First-principles data

According to ωB97X-D3(BJ), the product-complex minimum on the gas-phase potential energy surface for the protolysis HfH2(CH3O)2 + H2 → HfH3(CH3O) + CH3OH (singlet state) has a hydrogen–oxygen distance for the bond that the reaction forms of 0.96 Å and a H–O Mayer BO (bond made in the reaction) of 0.95.
At the ωB97X-D3(BJ) level, the reactant complex of the gas-phase reaction MoO2(acac)2 + cyclo[NHSiH2NHSiH2] → MoO2(cyclo[NSiH2NHSiH2])(acac) + Hacac (singlet; second reactant: a molecular model of a silazane ring of two Si; surface modeled: silicon nitride; Hacac: acetylacetone (enol), acac: acetylacetonate) shows a hydrogen–oxygen distance for the bond that the reaction forms of 2.76 Å and a H–O Mayer BO (bond made in the reaction) of 0.00.
At the ωB97X-D3(BJ) level, the product complex of the gas-phase protolysis Ru(acac)3 + HCl → Ru(acac)2Cl + Hacac (doublet; Hacac: acetylacetone (enol), acac: acetylacetonate) shows a hydrogen–oxygen distance for the bond that the reaction forms of 1.00 Å and a H–O Mayer BO (bond made in the reaction) of 0.90.